DFT results

Hf3ZrO8 in P-42m, No. 111
functional: r2SCAN
net magnetization: 0.00 μB/atom

GdLu3O6 in R3, No. 146
functional: HSE06
remark: the magnetic order is undecided
net magnetization: 0.70 μB/atom

La3S4 in Cmmm, No. 65
functional: r2SCAN
net magnetization: 0.00 μB/atom

WMoS4 in R3m, No. 160
functional: r2SCAN+rVV10
net magnetization: 0.00 μB/atom

CoNi2 in I4/mmm
functional: r2SCAN
net magnetization: 1.09 μB/atom

Mo3As2Te2 in R3m, No. 160
functional: r2SCAN+rVV10
net magnetization: 0.00 μB/atom

Ni2WTe2 in Pnma
functional: r2SCAN
net magnetization: 0.00 μB/atom

Ag2TiS3 in P31m, No. 157
functional: r2SCAN+rVV10
net magnetization: 0.00 μB/atom

Hg2SeS in I-42d
functional: r2SCAN
net magnetization: 0.00 μB/atom

zircon-type ScVO4 in I41/amd, No. 141
functional: r2SCAN+U
net magnetization: 0.00 μB/atom

TiTaS4 in P2/m
functional: r2SCAN+rVV10
net magnetization: 0.00 μB/atom

K3Cu5Se5 in Cmcm, No. 63
functional: r2SCAN+rVV10
net magnetization: 0.00 μB/atom